Simulation summary

Task: estimate the DD-PBE0 result for Cl on O's site in amorphous In-Ga oxide (In:Ga = 1:5) (at an O site originally bonded to Ga at 1.89 Å, Ga at 1.93 Å, Ga at 2.06 Å, Ga at 2.28 Å) (remark: a learned potential made the glass; not checked against measurements; one site in one model; includes a lasting rearrangement of the glass; a lower form of another sort isn't counted).
Answer: Fermi level, counted upwards from the conduction band minimum, at which the ion takes two electrons and parts into a neutral O vacancy and a distant ion (charge +1) -0.32 eV

Task: estimate the PBEsol result for randomly placed Cl atoms on Co sites in CoSi2 (Fm-3m, no. 225) (5.8 per 100 lattice sites, or 17% of the Co sites) (remark: many defects may have changed form on relaxing; not fully relaxed).
Answer: minimum Cl–Cl nearest-neighbor distance 2.69 angstrom, d_min(Cl–Co) 2.28 angstrom, d_min(Cl–Si) 2.10 angstrom, minimum Co–Co nearest-neighbor distance 3.52 angstrom, d_min(Co–Si) 2.17 angstrom and minimum Si–Si nearest-neighbor distance 2.31 angstrom

Task: estimate the optB88-vdW//rev-vdW-DF2 result for Ir(CH2CHCH2)* → Ir(CH2CHCH)* + H* on Ir(100) (remark: this method puts whole depositions too far uphill).
Answer: reaction energy relative to isolated adsorbed species, without coadsorbate interactions -0.20 eV

Task: estimate the r2SCAN with semicore states result for an O atom (bonded to 2 Ga and 1 Zn at 1.82 to 2.26 Å) in Ga-Zn-O in the amorphous phase (Ga:Zn at. ratio 5:1) (defect-free, quenched sample 5) (remark: such values missed their lab check; a learned potential made the glass; the sign means little, as η is near 1).
Answer: ¹⁷O QCC (C_Q) 3.09 MHz

Task: estimate the HSE06 + transition-state theory with r2SCAN prefactors result for O interstitial in amorphous In-Zn-O (In:Zn = 1:5) (mean over sites) (remark: a learned potential made the glass; not checked against measurements; it may sooner change its charge at most sites; a lower hop is often missed).
Answer: log10 of the excess O²⁻ hopping rate in s⁻¹ over the lowest barrier, charge state -2, at 100 °C -2.6, log10 of the excess O²⁻ hopping rate in s⁻¹ over the lowest barrier, charge state -2, at 250 °C 1.9 and log10 of the excess O²⁻ hopping rate in s⁻¹ over the lowest barrier, charge state -2, at 400 °C 4.4

Q: What does r2SCAN with semicore states give for an O atom (bonded to 3 In at 2.09 to 2.28 Å) in a-In–Ga–Zn–O with cation ratio In:Ga:Zn = 1:3:6 (defect-free, quenched sample 8) (remark: such values missed their lab check; a learned potential made the glass)?
A: The ¹⁷O QCC (C_Q) is 5.33 MHz.

Task: estimate the r2SCAN on r2SCAN+rVV10 geometries result for a Ga atom (in C2H6Ga; bonded to 2 C, and to Ge of the surface) of the adsorbed product of the step Ge-H* + GaMe3 → Ge-GaMe2* + CH4 on dimerized Ge(100) (2×1) with a monolayer of H, one on each dimer atom (coverage 0.78 per nm²) (remark: the product may have lower forms).
Answer: Bader effective charge of gallium in the ground state 1.00 e, Bader charge of Ga with the core hole (hole charge included) 1.03 e and screening electrons gained by the adsorbate with the core hole (Bader count, which overstates charge transfer) 0.65

Task: estimate the HSE06 ΔSCF on r2SCAN+rVV10 geometries result for a C atom (bonded to 2 H and 2 C; one of 2 alike) of intact adsorbed BuSH on hydroxylated m-ZrO2(-111) slab with 4.5 bridge-bonded OH per nm² of surface (coverage 0.75 per nm²) (remark: not checked against measurements; at best metastable, as a reacted form is lower; a bond of the surface opens).
Answer: core-level C 1s binding-energy shift (relative to C bonded to 2 H and 2 C in gaseous BuSH, the lower in binding energy of 2 such) -1.01 eV